DFT results

Q: What does r²SCAN give for ScIr4In4 (space group R-3m, rhombohedral)?
A: The formation energy is -0.4 eV/atom.

Task: estimate the GGA-PBE result for C15 ZrW2.
Answer: net magnetic moment 0.0 μB/atom